First-principles data

r2SCAN+rVV10 run on Q³ α-cristobalite SiO2(101) surface (4.9 SiOH nm⁻²), band of the O-H stretch of weakly hydrogen-bonded OH bonded to Si (the higher in wavenumber of 2 such; 3 modes per cell) at the reacting site before the step O-H* + RuCpEt(CO)2 → O-Ru(C5H5)(CO)2* + C2H6, supercell cross-section 1.6 nm² (remark: such values missed their lab check in r2SCAN+rVV10; rough for a hydrogen-bonded group) finished: Morse-corrected vibrational frequency = 3582 cm^-1